LuInTeSe (space group No. 8); DFT (PBEsol) (remark: doubtful: the cell and its end members may not have kept one structure); alloy formation enthalpy from the R3m parent compounds LuInSe2 and LuInTe2: 7.904 meV per atom
TiCo4Au (space group No. 216), copper at the gold position, 1 out of 4; r2SCAN meta-GGA (remark: doubtful: two programs disagree under PBEsol); M_tot per cell: 22.61 μB
Ag3AsSe4 (100) surface (space group No. 31), 11.9 Å slab; DFT-LDA; E_vac − E_CBM: 4.64 eV
MoPt2 (space group No. 63), neutral missing molybdenum atom, supercell size: 36 atoms, chemical potential limit: Pt-rich; HSE06 hybrid DFT (remark: doubtful: it includes the strain energy of another functional's geometry); formation energy: 2.20 eV